Simulation summary

[LDA] scandium niobate (Cmmm, orthorhombic), uniaxial strain ∥ [100]: +1.6%: electron effective mass = 0.80 m_0
[rev-vdW-DF2] W₂CrTe₄Se₂ (P3m1, trigonal), FM state: volume = 24 Å³ per atom
[PET-OMAD-S (machine-learned potential)] BaMgTe₂ (P4/mmm, tetragonal) (remark: without LO-TO splitting): ω_max(Γ) = 155 1/cm
[r2SCAN] MgPb3S2Se2 (R-3m): cell length a = 4.142 Å, lattice parameter c = 41.52 Å, mass density = 7.008 g/cm3, mean nearest-neighbor separation = 2.920 Å
[MACE-MPA-0 (machine-learned potential)] copper germanium telluride (Cm, monoclinic): wavenumber of the lowest-lying optical phonon at the Brillouin zone centre (negative if imaginary) = 39.14 1/cm
[rVV10] C₈H₆O₂ (P2₁/c, monoclinic): volume = 10 Å³ per atom
[PET-MAD-S 1.6 (machine-learned potential)] BiSb3S2Se2Te2 (Cm) (remark: doubtful: it includes the strain energy of another functional's geometry): enthalpy of formation = -0.3 eV/atom
[HSE06] Ni₂AuIn (Fm3̄m, cubic): D(E) averaged from about 0.4 eV below to about 0.4 eV above E_F = 0.387 states/eV per atom
[HSE06+D3(BJ)] C₅H₉NO₃S (P1, triclinic): calculated lowest direct band-gap energy E_dir = 5.721 eV
[OFR2] LaAuAg (I4mm, tetragonal): D(E) averaged from about 0.2 eV below to about 0.2 eV above E_F = 0.513 states/eV per atom, mean Fermi speed = 6.003 10⁵ m/s
[PET-OMat-S (machine-learned potential)] Ca₃Cu₂O₄Cl₂ (I4/mmm, tetragonal), +2% isotropic strain within the (100) plane: E_strained − E_unstrained = 3.839 meV per atom, average in-plane stress (tensile positive) = 2.020 GPa
[MACE-MPA-0 (machine-learned potential)] Mg₄CdHgTe₆ (P1, triclinic): enthalpy of formation = -0.7 eV/atom
[r2SCAN+rVV10] HfTaSe₄ (C2/m, monoclinic): volume = 24 Å³ per atom
[HSE06] hafnium(IV) nitride (Pnma, orthorhombic): enthalpy of formation = -1.7 eV/atom
[HSE06] MgLuCu2 (Amm2) (remark: without LO-TO splitting): ω_max(Γ) = 217 1/cm
[PET-OMAD-S (machine-learned potential)] Mg₃Se₂S (Pm, monoclinic): enthalpy of formation = -1.3 eV/atom
[MACE-MPA-0 (machine-learned potential)] Ru₃GaGe₂ (P6/mmm, hexagonal): bulk modulus K = 152 GPa
[mTASK] C₁₈H₁₈Br₂N₂O₂ (P1̄, triclinic): calculated lowest direct band-gap energy E_dir = 4.573 eV
[optB86b-vdW] Mn₂FeCoC₄ (I4̄, tetragonal), uniaxial strain ∥ [001]: -3.6%: net magnetization = 0.1 μB/atom
[r2SCAN+D3(BJ)] C3H6O (P21/c): electron effective mass = 3.16 m_0
[PET-MAD-S 1.6 (machine-learned potential)] LiAlS2 (R3m): wavenumber of the lowest-lying optical phonon at the Brillouin zone centre (negative if imaginary) = 144.4 1/cm
[PBEsol] HfTi3C3Si (R3m), -0.5% uniaxial strain along [0001]: D(E) averaged from about 0.2 eV below to about 0.2 eV above E_F = 0.274 states/eV per atom, E_strained − E_unstrained = 0.281 meV per atom, longitudinal stress in uniaxial tension (+) or compression (−) = -1.570 GPa
[PBEsol] NaIn₃As₂Se₂ (P4̄m2, tetragonal) (remark: without LO-TO splitting): ω_max(Γ) = 228 1/cm
[r2SCAN+D3(BJ)] C₁₀H₈I₂N₂Pt (C2/c, monoclinic), at a pressure of 2 GPa: cell length a = 16.56 Å, lattice constant b = 9.585 Å, lattice parameter c = 7.023 Å, mass density = 3.808 g/cm3, mean nearest-neighbor separation = 1.300 Å, shortest center-to-vertex distance in the N coordination polyhedron = 1.340 Å